DFT results

Re3Se4Cl [P-1] was studied in r2SCAN+rVV10, where its calculated density equals 8.49 g/cm3, its E_hull (compound itself excluded from the hull) equals -35 meV per atom and its cohesive energy per atom equals 5.09 eV per atom.
Within DFT-r2SCAN, V40Si24O [C2/m] (spin polarization neglected) is found to have a calculated density of 5.48 g/cm3, a cohesive energy per atom of 5.26 eV per atom and a DOS at the Fermi level of 0.533 per eV per atom.
Within DFT-r2SCAN, L12 Al3Dy is found to have a calculated density of 5.34 g/cm3, an E_hull (compound itself excluded from the hull) of 19 meV per atom and a DOS at the Fermi level of 0.27 per eV per atom. Experiment gives Al3Dy (phase not stated) a density of 5.267 g/cm³ (X-ray density).
Y5V2O12 [P-1] was studied in r2SCAN+U, where its calculated density equals 5.07 g/cm3 and its E_hull (compound itself excluded from the hull) equals 10 meV per atom.
TiO2-II was studied in DFT-r2SCAN, where its calculated density equals 4.33 g/cm3, its E_hull (compound itself excluded from the hull) equals 8 meV per atom and its cohesive energy per atom equals 6.76 eV per atom. In experiments on TiO2 (Pbcn), the density is 4350 kg/m³, or 4.35 g/cm³ (α-PbO2 type, theoretical density from unit cell). In experiments on TiO2 (phase not stated), the cohesive energy is 6.45 eV per atom (heats of formation).
Zr4ScN5 [I4/m] was studied in DFT-r2SCAN, where its calculated density equals 6.69 g/cm3, its E_hull (compound itself excluded from the hull) equals 5 meV per atom, its cohesive energy per atom equals 7.08 eV per atom and its DOS at the Fermi level equals 0.29 per eV per atom.
Within DFT-r2SCAN, W12Al7AuO48 [P1] is found to have a calculated density of 5.31 g/cm3, an E_hull (compound itself excluded from the hull) of 46 meV per atom and a cohesive energy per atom of 6.27 eV per atom.
CaCu5-type LaNi5 [P6/mmm] was studied in DFT-r2SCAN, where its calculated density equals 8.57 g/cm3, its E_hull (compound itself excluded from the hull) equals -43 meV per atom, its cohesive energy per atom equals 4.75 eV per atom and its DOS at the Fermi level equals 0.69 per eV per atom. Experiment gives it a density of 8.3 g/cm³ (298 K, as-cast).
Within DFT-r2SCAN, La16CoNi11Rh4 [Fmm2] (no spin) is found to have a calculated density of 7.57 g/cm3, a cohesive energy per atom of 4.76 eV per atom and a DOS at the Fermi level of 0.693 per eV per atom.
Al5CuW2 [P4/mmm] was studied in DFT-r2SCAN, where its calculated density equals 8.15 g/cm3, its E_hull (compound itself excluded from the hull) equals 30 meV per atom, its cohesive energy per atom equals 4.90 eV per atom and its DOS at the Fermi level equals 0.09 per eV per atom.
OsHfSi [Ima2] was studied in DFT-r2SCAN, where its calculated density equals 14.13 g/cm3, its E_hull (compound itself excluded from the hull) equals -115 meV per atom, its cohesive energy per atom equals 7.29 eV per atom and its DOS at the Fermi level equals 0.26 per eV per atom.
Within DFT-r2SCAN, Al2InPd5 [I4/mmm] is found to have a calculated density of 9.65 g/cm3, an E_hull (compound itself excluded from the hull) of 2 meV per atom, a cohesive energy per atom of 4.52 eV per atom and a DOS at the Fermi level of 0.36 per eV per atom.